NbPt2Se4Te2 [Cm], +1% uniaxial strain along [010] by rev-vdW-DF2 → electronic density of states near the Fermi level (within about 0.2 eV) 0.483 states/eV per atom, ΔE vs. the undeformed cell 0.639 meV atom⁻¹, longitudinal stress in uniaxial tension (+) or compression (−) 0.858 GPa
N5Zr4 [C2/m] by optB88-vdW → electronic density of states near the Fermi level (within about 0.2 eV) 0.215 states/eV per atom
Ge2Hf2MoTa [Pmc2_1] by vdW-DF-C09 → electronic density of states near the Fermi level (within about 0.4 eV) 0.294 states/eV per atom
Cu2S2TeTi [Imm2] by WC → electron effective mass 1.95 m_e
Ag4GeS6Si [Cm] by MS1 → calculated energy gap 1.15 eV
O3Sc2 [P6_3mc], at 12 GPa by B1WC → calculated energy gap 2.97 eV; vs experimental value: O3Sc2 (Ia-3) at ambient pressure: band gap = 6.0 eV (approximate)
AuMgSb [F-43m], -1% biaxial strain in the (001) plane by TM → electronic density of states near the Fermi level (within about 0.2 eV) 0.170 states/eV per atom, average band velocity magnitude at EF 6.498 10⁵ m/s, ΔE vs. the undeformed cell 1.074 meV atom⁻¹, mean in-plane stress (negative in compression) -0.807 GPa
MgMnRh2 [R-3m] by HSEsol → calculated energy gap 0.00 eV
L21 Co2FeGa by r²SCAN → ΘD (elastic) 507.1 K
Dy2Pt5Si2 [P4/mmm] by PBEsol → formation energy from the elements -1.09 eV per atom
Ga2P2Sr [P6_3/mmc] by evGW0@r2SCAN → calculated energy gap 0.82 eV
AsIn2Mg4N8P [Pm] by HSE06 → atomic volume 12.3 A^3/atom
Al3Hf5 [I4/mcm] by PET-OMat-S (machine-learned potential) → elastic modulus C44 19.32 GPa, Poisson's ratio from the Hill-averaged bulk and shear moduli 0.338, longitudinal wave speed cL in a polycrystal 4.082 km s⁻¹, speed of sound (shear waves, polycrystal) 2.019 km s⁻¹, ΘD (elastic) 248.4 K
Co3Cr2 [I4/mmm] by r²SCAN (remark: doubtful) → net spin moment 0.55 Bohr magnetons per atom
B2CaS4 [Cccm] by HSE06 → electron effective mass 0.58 m_e
HInS [Pm], +2% uniaxial strain along [001], other dimensions held by r2SCAN+D4 → hole eff. mass (directional harmonic avg.) 2.625 m_e
C2HgN2 [I-42d] by rev-vdW-DF2 (remark: doubtful: it relaxed to a cell whose proportions differ from the given one's by over 8%) → electron effective mass 1.04 m_e
Co3NiRu2 [Pm], at 3 GPa by r²SCAN → atomic volume 11.7 A^3/atom
PbZrN2 [R-3m] by HISS → atomic volume 14.5 A^3/atom
Pd3Pt3Zn2 [Pmmm] by r²SCAN → formation energy from the elements -0.33 eV per atom
AsCu3S3Se [Ama2] by PBEsol → atomic volume 18.6 A^3/atom
C12H12N2Te2 [P-1] by DD-RSH-CAM → calculated energy gap 3.13 eV
CCdNi2Ru [P4/mmm], +3% uniaxial strain along [100] by HSE06 → atomic volume 12.1 A^3/atom
C14H18Br2At2N2 [P-1] by r²SCAN → lattice parameter a 7.727 Å, lattice parameter b 8.402 Å, unit cell dimension c 8.779 Å, mass per unit volume 2.607 g cm⁻³, ⟨dNN⟩ 1.298 Å, shortest C nearest-neighbour distance 1.082 Å